Calculated properties

crystal	symmetry	case	measured	theory	remark	result
Zn2NiO4	Imma	-	-	r2SCAN+U	-	NN Ni–O separation 1.87 Å; NN Zn–O separation 1.93 Å
BiInS3	Pnma, #62	point defect S_In	-	r2SCAN+rVV10 with HSE06 band edges	-	emission FWHM at room temperature for hole capture in charge state 0 0.48 eV
calcium scandate	Fd-3m, #227	point defect Zr_Sc, in the growth that favours it most	-	r2SCAN with HSE06 band edges	further charges may be stable	ΔHf (EF = E_VBM + Eg/2) -1.45 eV
(20-21) LuCuS2 surface	P3m1, #156	S termination above Lu and, on the other side, S termination above Cu	-	r2SCAN meta-GGA	-	mean E_surf 0.65 J/m2; mean surface stress (fxx + fyy)/2 (tension positive) 0.2 N/m
germanium diarsenide	Pbam, #55	point defect V_Ge^{0}, site 4g at 0.08 0.14 0, Ge-rich	-	r2SCAN+rVV10	ends as As on Ge's site beside a vacancy of As	total moment difference (final − initial) 0.0 μ_B
TaNb2Mo3	P4/mmm	(001) surface, ending in half a plane of Nb over Mo and Ta	-	r2SCAN meta-GGA	-	WF 3.5 eV
Mg3CdTe4	P-4m2, #115	point defect V_Cd	-	HSE06 hybrid DFT	further charges may be stable	ε(2+/0) − Ev 0.66 eV; Ec − ε(2+/0) 2.11 eV; ε(0/−) − Ev 1.00 eV; Ec − ε(0/−) 1.78 eV; ε(−/2−) − Ev 1.12 eV; Ec − ε(−/2−) 1.65 eV
(101) CaAg4 surface	I4/m, #87	Ca termination above Ag and, on the other side, Ag termination above Ag and Ag	-	r2SCAN meta-GGA	-	mean E_surf 0.90 J/m2; mean surface stress (fxx + fyy)/2 (tension positive) 1.4 N/m
Zn2TeSe	P-4m2, #115	point defect V_Te^{0}, Te-rich	-	r2SCAN+rVV10	-	unrelaxed defect formation energy 4.35 eV; total moment difference (final − initial) 0.0 μ_B
ZnIn2TeSe3	P1	In vacancy, site 1a at 0.49 0.52 0.0	-	HSE06 hybrid DFT	-	ε(2+/+) − Ev 0.21 eV; Ec − ε(2+/+) 1.45 eV; ε(+/−) − Ev 0.71 eV; Ec − ε(+/−) 0.95 eV; ε(−/2−) − Ev 1.16 eV; Ec − ε(−/2−) 0.50 eV
cubic BaSnO3	Pm-3m	(210) surface, ending in half a plane of BaO over SnO2, from the bulk band edges	BaSnO3 (Pm-3m): electron affinity = 3.91 eV	r2SCAN meta-GGA	-	CBM depth below vacuum 3.6 eV
low quartz (silicon dioxide)	-	N_O–Hf_Si complex	-	HSE06 hybrid DFT	shallow levels aren't counted	lowest charge at which the defect is stable -1 e
chalcopyrite lithium aluminum telluride	-	point defect Al_Te	-	r2SCAN+rVV10 with HSE06 band edges	further charges may be stable	ε(−/2−) − Ev 2.89 eV; Ec − ε(−/2−) 0.19 eV
RbTiO(PO4)	Pna21	Gd on Rb's site, site 4a at 0.12 0.78 0.25	-	HSE06 hybrid DFT	further charges may be stable; 4f levels left out	ε(2+/+) − Ev 3.84 eV; Ec − ε(2+/+) 0.95 eV; ε(+/0) − Ev 3.93 eV; Ec − ε(+/0) 0.86 eV
(110) Ca2Ta2O6F surface	Fd-3m, #227	a half-occupied layer of O termination above a half-occupied layer of CaTa, a half-occupied layer of O and CaTaO2F	-	r2SCAN meta-GGA	-	mean tensile surface stress (τ11 + τ22)/2 2.0 N/m
BaCuSi2P3	P21/m, #11	point defect V_Cu, in the growth that favours it most	-	r2SCAN with HSE06 band edges	-	energy of formation for net charge 0 with the electron chemical potential at the VBM 0.98 eV; energy of formation for net charge -1 with the electron chemical potential at the VBM 1.01 eV
(010) CuMg2(PO4)2 surface	P-1, #2	a half-occupied layer of Cu termination above O	-	r2SCAN meta-GGA	-	displacement of surface copper atoms away from the middle of the slab -0.87 Å
(201) barium metatantalate surface	Pmma, #51	a half-occupied layer of O termination above TaO, from the bulk band edges	-	HSE06 hybrid DFT	-	ionization potential (IP) 7.5 eV
monoclinic zirconium oxide	P21/c, #14	point defect Na_i	-	r2SCAN with HSE06 band edges	further charges may be stable	ZPL position for hole capture by a center of charge 0 4.69 eV; reorganisation energy λ for hole capture by a centre of charge 0 0.78 eV; average vibrational quantum for hole capture by a center of charge 0 68 meV; Huang–Rhys factor S (lower bound, hole capture, q = 0) 11.4; ΔEb (classical, nonradiative hole capture, q = 0) 4.94 eV; luminescence band maximum for radiative capture of a hole by the defect with charge 0 3.92 eV
Ba3Lu4O9	R3, #146	point defect Lu_Ba, site 3a at 0 0 0.16, in the growth that favours it most	-	r2SCAN with HSE06 band edges	further charges may be stable	energy of formation for net charge +1 with the electron chemical potential at the VBM -3.16 eV; energy of formation for net charge -1 with the electron chemical potential at the VBM 6.64 eV
(100) BiInSe2 surface	C2/m, #12	a half-occupied layer of Bi termination above a half-occupied layer of Bi and 2 Se	-	r2SCAN+rVV10	-	displacement of surface bismuth atoms away from the middle of the slab -0.42 Å
Al4Sb3As	P-43m, #215	point defect V_As, in the growth that favours it most	-	r2SCAN+rVV10 with HSE06 band edges	further charges may be stable	ΔHf (EF = E_VBM + Eg/2) 3.22 eV
YCoGa	Pnma, #62	point defect V_Ga^{0}, Ga-rich	-	r2SCAN meta-GGA	ends as Co on Ga's site beside a vacancy of Co	energy of formation 2.8 eV
Ir0.5Pd0.5Ge	Pnma, #62	configurationally random alloy	-	r2SCAN meta-GGA	-	mixing energy -40.2 meV/atom; regular-solution interaction parameter -0.321 eV per shared site; density 11.67 g/cm^3; volume expansion relative to Vegard's rule -0.6 %